r2SCAN run on ZrAuGaSn in Pmmm, Tl substituting for Ga, substitution level 1/8 finished: substitution energy = 0.91 eV
r2SCAN+D3(BJ) run on wurtzite ZnS in P63mc, Hf substituting for Zn, substitution level 1/18 finished: substitution energy = 1.73 eV
r2SCAN run on LaCu2Sb2 in Cmme, As substituting for Sb (5-fold site), 1 in 12 finished: substitution energy = -0.28 eV
PBEsol run on Mg2SnGeN4 in Pmn21, In substituting for Sn, 1 in 4 finished: substitution energy = 1.74 eV
r2SCAN-L run on Ga3AlP2Sb2 in C2, Ge substituting for P, substitution level 1/8 (remark: doubtful: it includes the strain energy of another functional's geometry) finished: substitution energy = 1.35 eV
PBEsol run on TiCoSi in P31m, W substituting for Si (next to 6 Co and 3 Ti), substitution level 1/9 finished: substitution energy = 3.28 eV
LDA run on Hf4Co7Ge6 in Im-3m, Ir substituting for Co (6-fold site), substitution level 1/14 (remark: doubtful: it includes the strain energy of another functional's geometry) finished: substitution energy = -0.58 eV
rev-vdW-DF2 run on AlB2-type YB2 in P6/mmm, Ta substituting for Y, 1 in 8 (remark: doubtful: it includes the strain energy of another functional's geometry) finished: substitution energy = -0.62 eV
r2SCAN+rVV10 run on Y3Co3In in Cmcm, Sn substituting for In, 1 in 6 finished: substitution energy = -0.56 eV
PBEsol run on Ti4BiN2S in P-6m2, Sn substituting for Ti (site 1 of 2), 1 in 16 finished: substitution energy = 6.09 eV
MACE-MPA-0 (machine-learned potential) run on full-Heusler Co2MnGa, Ru substituting for Mn, substitution level 1/8 finished: substitution energy = 1.36 eV
r2SCAN+rVV10 run on Fr2PtCl6 in Fm-3m, I substituting for Cl, substitution level 1/24 (remark: doubtful: it includes the strain energy of another functional's geometry) finished: substitution energy = 0.64 eV